CdMg$_{3}$Te$_{4}$ (space group P$\bar{4}$3m, cubic), C replacing Cd, an ordered alloy by hybrid DFT (HSE06) (remark: spin-orbit coupling matters here, and is left out; the host's gap may be too narrow) => ε(+2/+1) − E$_{v}$ 0.63 eV, E$_{c}$ − ε(+2/+1) 2.12 eV, ε(+1/0) − E$_{v}$ 1.02 eV, E$_{c}$ − ε(+1/0) 1.73 eV, ε(0/−1) − E$_{v}$ 2.14 eV, E$_{c}$ − ε(0/−1) 0.61 eV
monoclinic gallium sesquioxide, pair made of Al replacing Ga and Ti replacing Ga, charge 0, spin 1/2, on the Ga site with 6 O at a mean 2.00 Å and the Ga site with 6 O at a mean 2.00 Å, about C1 symmetry, nucleus: Ti with 6 O at 1.96 to 2.15 Å, part of the defect and with the most spin by r2SCAN on HSE06 geometries (remark: not checked against measurements) => ⁴⁷Ti QCC 30.7 MHz
gas-phase dissociative ionization e⁻ + Zr(OMe)4(OMe2) → Zr(OMe)4⁺ + Me2O + 2 e⁻ by ωB97M-V//ωB97X-D3(BJ) (remark: not checked against measurements) => reaction threshold energy from thermochemistry at 0 K 9.46 eV
parallel-plate capacitor of wurtzite-type Al$_{0.67}$Sc$_{0.33}$N(0001) with both Mo(110) plates grounded, 8 cation planes thick, ordered alloy with zigzag chains of the rarer cation, bcc Mo strained to fit the film, abrupt single-domain model, with 1/3 N removed for each outermost cation at its top interface, polarized toward the top interface by LDA on r2SCAN+rVV10 geometries (remark: not checked against measurements) => out-of-plane electric field E$_{z}$ inside the film (negative if antiparallel to P) -0.4 MV/cm
monoclinic HfO2 (space group P21/c), S on O's site next to S on O's site, charge -1, spin 1/2, on the O site with 3 Hf at a mean 2.08 Å and the O site with 3 Hf at a mean 2.08 Å, about C1 symmetry, nucleus: Hf with 7 O at 2.04 to 2.28 Å, 3.35 Å from the atom with the most spin by hybrid DFT (HSE06) (remark: hardly checked against measurements for such a metal; the orbital term is left out, and may be large; the isotropic part lacks core polarization) => principal component of A(¹⁷⁷Hf) with the smallest absolute value -4.85 MHz, ¹⁷⁷Hf principal hyperfine coupling constant (middle by magnitude) -8.99 MHz, principal component of A(¹⁷⁷Hf) with the largest absolute value -10.5 MHz
amorphous Al2O3 on amorphous InGa3Zn2O8, Ga atom (bonded to 4 O at 1.85 to 1.97 Å; 3.0 Å from the defect's centre; 0.1 Å into the amorphous Al2O3 from the interface) at an O vacancy (charge +2; 1.9 Å into the amorphous Al2O3 from the interface) in a stack by PBEsol ΔSCF on HSE06 geometries (remark: atoms' shifts narrowly missed their lab check; one small model of the interface; includes this model's interface dipole) => Ga 2p core-level shift with respect to the mean binding energy in the interior of a-InGa$_{3}$Zn$_{2}$O$_{8}$ without the defect 1.15 eV, initial-state Ga 2p CLS vs. the mean line of the defect-free a-InGa$_{3}$Zn$_{2}$O$_{8}$ interior 1.04 eV, final-state contribution to the Ga 2p core-level shift relative to the mean line inside defect-free amorphous InGa$_{3}$Zn$_{2}$O$_{8}$ 0.11 eV
gaseous Mo(O)MeCl, name: chloro(methyl)oxomolybdenum by binary-encounter-Bethe (BEB) theory on G0W0 levels//ωB97X-D3(BJ) (remark: not checked against measurements) => rate coefficient for ionization by electron impact (Maxwell–Boltzmann distribution, k_BT_e = 2 eV) 3.2e-16 m³/s, rate coefficient for ionization by electron impact (Maxwell–Boltzmann distribution, k_BT_e = 3 eV) 2.7e-15 m³/s, rate coefficient for ionization by electron impact (Maxwell–Boltzmann distribution, k_BT_e = 5 eV) 1.8e-14 m³/s, rate coefficient for ionization by electron impact (Maxwell–Boltzmann distribution, k_BT_e = 10 eV) 9.3e-14 m³/s
zinc-blende ZnS (space group F-43m), Li on Zn's site next to a vacancy of Zn, in the lowest form on its migration path by hybrid DFT (HSE06) (remark: the pair may not be bound; not checked against measurements) => minimum principal component of the elastic dipole tensor, charge state -3, Fermi level at the valence band maximum (positive for expansion) -2.7 eV, middle principal elastic dipole moment at charge -3, Fermi level at VBM (sign convention: positive expands the crystal) -2.1 eV, most positive principal value of the elastic dipole tensor for charge state -3, Fermi level pinned at the VBM (positive for an expansive defect) -2.0 eV
rhombohedral dibismuth tritelluride, Ti replacing Bi by hybrid DFT (HSE06) => nearest-neighbour Ti–Te distance, charge state +1 2.77 angstrom, off-center displacement of Ti (charge state +1) 0.26 angstrom, nearest-neighbour Ti–Te distance, charge state 0 2.86 angstrom, off-center displacement of Ti (charge state 0) 0.25 angstrom
tantalum-doped P6₃mc ZnO with 1.39% substitution on the zinc sublattice (5.9×10²⁰ dopant atoms/cm³), periodic array of neutral dopants, at the undoped r2SCAN lattice, site symmetry 3m, no spin-orbit coupling by LAK on r2SCAN geometries (remark: the same calculation in HSE06 missed its lab check; another form is close in energy, and other methods may prefer it) => Drude effective mass in the c direction of the dopant-free host with the same number of electrons in rigid bands 0.389 mₑ, optical effective mass perpendicular to the c axis (undoped host, rigid bands, same electron concentration) 0.403 mₑ
CH2 adsorbed on Si-terminated MnP-type RhSi(011) (axes b < a < c) precovered with 8.8 CH3 per nm², 1.58 nm² cell by rev-vdW-DF2 (remark: the layer has a lower arrangement that the search missed; the search may have missed a lower arrangement of the layer) => closest C(ads)–Rh(surf) contact 2.08 angstrom, largest C-H bond length inside the adsorbate 1.10 angstrom
bare monoclinic WO3(001), ligand transfer O* + SO2Cl2 → O-SO2Cl* + Cl*, which hands Cl to a top W atom (originally bonded to 5 O), 1.08 nm² cell by transition-state theory on RPBE//r2SCAN+rVV10 (remark: not checked against measurements) => base-10 logarithm of the forward rate per unoccupied site in s⁻¹, from the gas at 1 Torr, 150 °C -29.1, base-10 logarithm of the forward rate per unoccupied site in s⁻¹, from the gas at 1 Torr, 250 °C -23.4, base-10 logarithm of the forward rate per unoccupied site in s⁻¹, from the gas at 1 Torr, 350 °C -19.6